Calculated properties

| formula | symmetry | system | method | remark | result |
|---|---|---|---|---|---|
| Co2AgCu2 | No. 107 | - | EAM (force field) | without LO-TO splitting | highest optical phonon frequency at Γ 272 1/cm |
| TiRuRhTl | No. 216 | - | PET-OMat-S (machine-learned potential) | - | Hill-averaged shear modulus GH 68.96 GPa; VRH-averaged elastic modulus E 183.1 GPa; single-crystal elastic constant C11 257.4 GPa; single-crystal elastic constant C12 136.9 GPa; single-crystal elastic constant C44 75.48 GPa; Poisson's ratio (Voigt–Reuss–Hill average) 0.328 |
| La4Y3AlO12 | No. 2 | under biaxial strain of -1.2% in the (100) plane | PET-OMAD-S (machine-learned potential) | - | mean atomic volume 14.1 Å3/atom |
| Hf2V3Rh | R-3m | - | BLYP | - | DOS near EF (about ±0.2 eV) 0.794 states/eV per atom |
| 36H-carborundum | - | under biaxial strain of -0.75% in the (0001) plane | MEAM (force field) | - | energy relative to the unstrained structure 2.100 meV per atom; average in-plane normal stress (+ tensile, − compressive) -4.362 GPa |
| TiRh2Al | No. 225 | lattice fixed to that of TiCo2Al | MACE-MPA-0 (machine-learned potential) | - | Hill-averaged shear modulus GH 106.3 GPa; VRH-averaged elastic modulus E 289.1 GPa; single-crystal elastic constant C11 436.3 GPa; single-crystal elastic constant C12 299.4 GPa; single-crystal elastic constant C44 142.7 GPa; Poisson's ratio (Voigt–Reuss–Hill average) 0.360 |
| FrKLuAgCl6 | F-43m | - | SCAN | - | me* 0.35 m_e |
| Ag2NiSiTe4 | No. 121 | - | MACE-MPA-0 (machine-learned potential) | - | lowest Γ-point phonon frequency excluding acoustic modes (imaginary reported as negative) 50.27 1/cm |